Compound & Theory & Remark & Relative energy of the lower-edge step site (terrace = 0) [eV] \\
\hline
single molybdenum adatom at an A-type step, with its square microfacet, on Al(111) & GGA-PBEsol & a lower site may have been missed; the adatom is metastable, as it's lower once it enters or rearranges the surface & -1.596 \\
single Al adatom at a close-packed step on the Pt(100) surface & RPBE & - & -0.151 \\